We ran r²SCAN on KAg2SbS4 [I-42m] and found that its net spin moment is 0.00 μ_B/atom.

We ran r²SCAN on BaAl2Si2 [Pnma] and found that its net spin moment is 0.00 μ_B/atom.

When CaThF6 [P321, No. 150] is calculated with HSE, the net spin moment is 0.00 μ_B/atom.

When K2W2O7 [P2_1/c, No. 14] is calculated with r²SCAN, the net spin moment is 0.00 μ_B/atom.

We ran HSE on Ca3SnS4 [Pmmm, No. 47] and found that its net spin moment is 0.00 μ_B/atom.

We ran r²SCAN+rVV10 on YBr3(ClO2)2 [P2/c, No. 13] and found that its net spin moment is 0.00 μ_B/atom.

We ran rev-vdW-DF2 on NaCu2S2 [Pnnm, No. 58] and found that its net spin moment is 0.00 μ_B/atom.

We ran r²SCAN on SnNbHTe [R3m, No. 160] and found that its net spin moment is 0.00 μ_B/atom.

We ran HSE on LiCu3S2 [P-4m2, No. 115] and found that its net spin moment is 0.00 μ_B/atom.

When KCO3 [P2_1/c, No. 14] is calculated with r²SCAN, the net spin moment is 0.00 μ_B/atom.

We ran r²SCAN on LaAgSn2 [P4/mmm] and found that its net spin moment is 0.00 μ_B/atom.

We ran r²SCAN on LiSrAs [P-6m2, No. 187] and found that its net spin moment is 0.00 μ_B/atom.